DFT results

At the LAK level, CaNi2P2 in I4/mmm shows a density of states within about 0.2 eV of the Fermi level of 0.415 states/eV per atom.
According to LDA, B3PAsSb in Imm2 has a hole mass (harmonic mean over directions) of 0.243 m_e, a shear modulus (Hill average) of 119.7 GPa, a Young's modulus (Hill average) of 279.5 GPa, a Poisson's ratio (Hill average) of 0.168 and a Vickers hardness (empirical estimate) of 18.07 GPa.
According to PBEsol, Ti5S8 in C2/m (biaxially strained by +2.4% in the (001) plane) has a density of states within about 0.4 eV of the Fermi level of 0.573 states/eV per atom, an energy relative to the unstrained cell of 8.216 meV/atom and a mean in-plane stress, positive in tension of 3.519 GPa.
At the r2SCAN level, Pd2Si in P63/mmc (at 4.5 GPa) shows a density of states within about 0.2 eV of the Fermi level of 0.414 states/eV per atom.